Ge, Mg_Ge defect, experimental lattice parameters, q = -1, S = 1/2, approximately Cs symmetry | HSE (remark: not fully relaxed; probably depends on the cell's size; sensitive to the k-mesh) | net spin on all the Ge atoms 0.93 electrons | net spin on all the Mg atoms 0.07 electrons
tetragonal GeO2, Hg_Ge defect, charge +1, spin 1/2, about D2h symmetry | r²SCAN on HSE06 geometries | net spin on all the Ge atoms 0.01 electrons | net spin on all the Hg atoms 0.24 electrons | net spin on all the O atoms 0.75 electrons